DFT results

[r2SCAN meta-GGA] substitutional B on Si sites at the (101) twin boundary of MnP-type NiSi, lowest-energy site, one solute atom per 1.01 nm²: nearest Ni neighbour distance from the B solute = 2.07 Å, nearest Si neighbour distance from the B solute = 2.54 Å, Bader charge of the boron solute = -0.19 e, Voronoi volume V_V of solute B = 10.5 Å3
[r2SCAN meta-GGA] interstitial B atom at the Σ9 (221)[1-10] symmetric tilt boundary of CsCl-structured NiAl, lowest-energy site, one solute atom per 0.74 nm²: nearest Ni neighbour distance from the B solute = 1.96 Å, nearest Al neighbour distance from the B solute = 2.12 Å, Voronoi volume V_V of solute B = 8.5 Å3
[r2SCAN meta-GGA] interstitial B at the coincidence interface of NiAl(110) with bcc Ta(110), energetically most stable site, one solute per 0.70 nm², matched 2:3 in surface cells, 0° rotated, Ta at 0.1% and 0.1% strain (remark: an idealized interface, with no sites tried inside the Ta): nearest Ni neighbour distance from the B solute = 2.02 Å, nearest Al neighbour distance from the B solute = 2.28 Å, nearest Ta neighbour distance from the B solute = 2.29 Å, Bader charge of the boron solute = -1.78 e, Voronoi volume V_V of solute B = 9.7 Å3